L12 Ni3Cu, under 4 GPa / MACE-MPA-0 (machine-learned potential) (remark: without LO-TO splitting) / highest zone-center phonon frequency 275 cm-1
SnGeSi4N8 (space group Pm) / GFN1-xTB (tight binding) (remark: without LO-TO splitting) / highest zone-center phonon frequency 917 cm-1